Simulation summary

PET-OMat-S (machine-learned potential) run on KLa₂RbTe₄ in C2/m, (010) facet, film thickness 7.1 Å finished: γ_surf = 0.45 J/m²
PET-MAD-S 1.6 (machine-learned potential) run on beta-N₄Si₃, (0001) facet, film thickness 5.8 Å finished: γ_surf = 2.89 J/m²; vs measured: N4Si3 (phase not stated): mean surface energy = 1.8 J/m² (powder, clean, not oxidised)
AM05 run on BrCa₂Sb in P6̄m2, (112̄0) facet, film thickness 10.6 Å finished: γ_surf = 0.11 J/m²
r2SCAN meta-GGA run on Ni₂Sc₂Sn in P4/mbm, (100) facet, film thickness 3.6 Å (remark: doubtful: it includes the strain energy of another functional's geometry) finished: γ_surf = 1.55 J/m²
PET-OMat-S (machine-learned potential) run on rock-salt NZr, (001) facet, film thickness 13.7 Å finished: γ_surf = 1.16 J/m²
DFT (PBEsol) run on CCrNb in P4/nmm, (100) facet, film thickness 7.7 Å finished: γ_surf = 3.53 J/m²
DFT (PBEsol) run on Ba₃GaN₃ in P6₃/m, (0001) facet, film thickness 5.7 Å finished: γ_surf = 0.37 J/m²
DFT (PBEsol) run on GeSiO4 in Cc, (010) surface, 4.4 Å film (remark: doubtful: it includes the strain energy of another functional's geometry) finished: γ_surf = 0.46 J/m²
PET-MAD-S 1.6 (machine-learned potential) run on MoP in P6̄m2, (112̄0) facet, film thickness 4.9 Å finished: γ_surf = 2.36 J/m²
DFT (PBEsol) run on MgP₂Si in Pna2₁, (010) facet, film thickness 4.0 Å (remark: doubtful: it includes the strain energy of another functional's geometry) finished: γ_surf = 0.70 J/m²
DFT (PBEsol) run on B2 AlFe, (110) facet, film thickness 8.2 Å (remark: doubtful: it includes the strain energy of another functional's geometry) finished: γ_surf = 2.26 J/m²
SevenNet-0 (machine-learned potential) run on CoFe₃Ni₂ in C2/m, (010) facet, film thickness 7.2 Å finished: γ_surf = 1.98 J/m²
DFT (PBEsol) run on As₃Sn₄ in R3̄m, (101̄1) facet, film thickness 7.0 Å finished: γ_surf = 0.58 J/m²
MACE-MPA-0 (machine-learned potential) run on ClMg₂P in P6̄m2, (112̄0) facet, film thickness 11.2 Å finished: γ_surf = 0.26 J/m²
MACE-MPA-0 (machine-learned potential) run on GeO₄Ti in Cmmm, (010) facet, film thickness 6.4 Å finished: γ_surf = 0.58 J/m²
SevenNet-0 (machine-learned potential) run on fcc Ir in Fm-3m, (110) surface, 8.2 Å film finished: γ_surf = 2.98 J/m²
PET-OMAD-S (machine-learned potential) run on AlIn₂Sb₃ in I4̄m2, (100) facet, film thickness 9.2 Å finished: γ_surf = 0.47 J/m²
DFT (PBEsol) run on K2NiF4-type Ba₂S₄Zr, (100) facet, film thickness 7.4 Å finished: γ_surf = 0.54 J/m²
DFT-LDA run on CrB-type BV, (001) facet, film thickness 8.9 Å (remark: doubtful: it includes the strain energy of another functional's geometry) finished: γ_surf = 4.41 J/m²
DFT (PBEsol) run on zinc-blende InAs in F-43m, (110) surface, 4.3 Å film finished: γ_surf = 0.46 J/m²; vs measured: surface energy = 0.43 J/m² (single crystal, (110) face, indentation)
DFT (PBE) run on BaHfO2 in R3m, (11-20) surface, 3.7 Å film finished: γ_surf = 0.12 J/m²
DFT (PBE) run on AuCu2Sn in Cmcm, (001) surface, 8.8 Å film (remark: doubtful: it includes the strain energy of another functional's geometry) finished: γ_surf = 0.63 J/m²
PW91 run on AuCu3-type In₃Sc, (111) facet, film thickness 7.7 Å (remark: doubtful: it includes the strain energy of another functional's geometry) finished: γ_surf = 0.60 J/m²
PET-OMAD-S (machine-learned potential) run on AlTi in P6̄m2, (112̄0) facet, film thickness 5.8 Å finished: γ_surf = 1.65 J/m²